{"compound": "monoclinic gallium sesquioxide", "system": "substitutional As on the Ga site (As_Ga), charge state 0, at the Ga site coordinated by 6 O at 1.94–2.07 Å", "method": "r²SCAN", "⟨q_Bader⟩ over 2 O atoms at 1.9 Å from the defect centre [e]": -1.25, "O Bader charge (one atom, 2.0 Å from the defect center) [e]": -1.27, "O Bader charge (one atom, 2.2 Å from the defect center) [e]": -1.28, "⟨q_Bader⟩ over 2 O atoms at 2.4 Å from the defect centre [e]": -1.29, "⟨q_Bader⟩ over 2 Ga atoms at 3.1 Å from the defect centre [e]": 2.00, "⟨q_Bader⟩ over 2 Ga atoms at 3.2 Å from the defect centre [e]": 2.00}
{"compound": "α-Al2O3", "space_group": "R-3c", "system": "Ga on Al's site next to a vacancy of O, charge +2", "method": "r²SCAN", "⟨q_Bader⟩ over 4 O atoms at 2.0 Å from the defect centre [e]": -1.58, "Al Bader charge (one atom, 2.3 Å from the defect center) [e]": 2.50, "Al Bader charge (one atom, 2.5 Å from the defect center) [e]": 2.49, "O Bader charge (one atom, 2.8 Å from the defect center) [e]": -1.68, "O Bader charge (one atom, 2.9 Å from the defect center) [e]": -1.55, "Al Bader charge (one atom, 3.0 Å from the defect center) [e]": 2.49}
{"compound": "silanol-terminated SiO₂ (α-cristobalite, (101) face) with 4.9 single ≡Si–OH sites per nm²", "system": "O atom (in C3H7Cl3MoO; bonded to C and Mo) of the adsorbed product of the step O-MoCl4* + iPrOH → O-MoCl3(OiPr)* + HCl (earlier: MoCl5 binds at O-H and loses Cl as HCl), adsorbate coverage of 0.61 per nm²", "method": "r2SCAN on r2SCAN+rVV10 geometries", "remark": "the product may have lower forms", "Bader charge on O in the ground state [e]": -0.99, "final-state Bader charge of O, including the core-hole charge [e]": -0.66, "increase in the adsorbate's Bader electron population with the core hole (an overestimate of the charge transfer)": 0.25}
{"compound": "fluorinated hexagonal La2O3(0001), with 15.0 F per nm²", "system": "surface O atom (bonded to 4 La; 2.3 Å below the surface's top heavy atom)", "method": "r2SCAN on r2SCAN+rVV10 geometries", "remark": "one of several forms of this termination; the surface is metastable, as it has a lower form; a little less sure, as it converged slowly", "final-state Bader charge of O, including the core-hole charge [e]": -0.83}
{"compound": "gaseous tris(acetylacetonato)iridium (Ir(acac)3)", "system": "O atom (bonded to C and Ir; one of 6 alike), isolated molecule", "method": "r2SCAN on r2SCAN+rVV10 geometries", "Bader charge on O in the ground state [e]": -1.10, "final-state Bader charge of O, including the core-hole charge [e]": -0.68}
{"compound": "wurtzite zinc monoxide", "space_group": "P6₃mc", "system": "O vacancy paired with substitutional Cu on the Zn site (V_O–Cu_Zn), net charge +1 e", "method": "r²SCAN", "⟨q_Bader⟩ over 3 O atoms at 2.4 Å from the defect centre [e]": -1.24, "Zn Bader charge (one atom, 2.9 Å from the defect center) [e]": 1.20, "O Bader charge (one atom, 3.0 Å from the defect center) [e]": -1.26, "⟨q_Bader⟩ over 2 Zn atoms at 3.0 Å from the defect centre [e]": 1.20, "⟨q_Bader⟩ over 3 Zn atoms at 3.2 Å from the defect centre [e]": 1.28, "O Bader charge (one atom, 3.5 Å from the defect center) [e]": -1.26}
{"compound": "added oxygen atom in amorphous Ru₇₂B₂₈", "system": "in one cell, at the highest saddle of the easiest endless path, with nearby atoms Ru 1.94, Ru 1.95, Ru 2.00, Ru 2.46 Å away", "method": "r²SCAN", "remark": "a learned potential made the glass", "Bader charge QB of oxygen [e]": -0.96, "approximate V̄_O per atom [Å^3]": 11.7, "maximum host-atom displacement (B atom) [Å]": 1.02}
{"compound": "clean Cu(111)", "system": "O atom (in C5CrO5; bonded to C; one of 5 alike) of reacted Cr(CO)6 (split into C5CrO5 (on Cu) and CO (on Cu)), adsorbate coverage of 1.14 per nm²", "method": "r2SCAN on r2SCAN+rVV10 geometries", "remark": "other products may be lower", "Bader charge on O in the ground state [e]": -1.16, "final-state Bader charge of O, including the core-hole charge [e]": -0.74, "increase in the adsorbate's Bader electron population with the core hole (an overestimate of the charge transfer)": 0.78, "spread of initial-state O 1s binding-energy shifts over like sites (maximum minus minimum) [eV]": 0.07}